Simulation summary

## MgZn4S3Te2 (No. 8), neutral interstitial Cu atom, 30-atom cell, from the pure elements
HSE06 hybrid DFT results
remark: doubtful: it includes the strain energy of another functional's geometry
defect formation energy: 2.01 eV

## In5N3P2 (R3m), neutral P vacancy (site 1 of 2), 30-atom cell, from the pure elements
DFT-LDA results
remark: doubtful: it includes the strain energy of another functional's geometry
defect formation energy: 0.67 eV